Simulation summary

[hybrid DFT (HSE06)] anatase titanium dioxide [I41/amd], V(Ti), charge -1, spin 1/2, about Cs symmetry, nucleus: Ti with 6 O at 1.80 to 2.23 Å, 3.18 Å from the atom with the most spin (remark: this charge is never the stable one; the state is in doubt): ⁴⁷Ti principal hyperfine coupling constant (smallest in magnitude) = 1.04 MHz, intermediate-magnitude principal value of the ⁴⁷Ti hyperfine tensor = 1.18 MHz, ⁴⁷Ti principal hyperfine coupling constant (largest in magnitude) = 1.19 MHz, core-polarization contribution to the ⁴⁷Ti isotropic hyperfine coupling = -0.21 MHz